Calculated properties

PBEsol on HSE06 geometries predicts that vanadium in an interstitial position in elemental silicon (charge 0, spin 5/2, about Td symmetry, nucleus: Si with 4 Si at 2.35 to 2.36 Å, 5.95 Å from the atom with the most spin, mean of 12 alike) (remark: the ground state is unsure) has a Voronoi spin population of the atom of 0.019 electrons.